1. AlB2P2As [I-4m2]: DFT-PBEsol (remark: doubtful) static k value 11.1
2. Cu₃VSe₄ [P-43m]: DFT-PBEsol (remark: doubtful) static k value 9.2
3. HfSiC₂ [P3m1]: DFT-PBEsol static k value 17.9
4. ordered In₀.₅Sc₀.₅N [R3m]: DFT-PBEsol static k value 12.6
5. GaAl₂PSb₂ [Cm]: DFT-PBEsol (remark: doubtful) static k value 14.1
6. rock-salt BaS [Fm-3m]: DFT-PBEsol static k value 14.5; vs expt.: static permittivity = 11.3
7. SrMg₂Sb₂ [P-3m1]: DFT-PBEsol static k value 15.8
8. Nb₄Fe₄SbAs₃ [P-43m]: DFT-PBEsol (remark: doubtful) static k value 41.7